DFT results

atomic H adsorbed on Ir(211) precovered with 9.1 CO per nm², 1.09 nm² cell
functional: rev-vdW-DF2
shortest bond from adsorbate H to surface Ir: 1.77 Å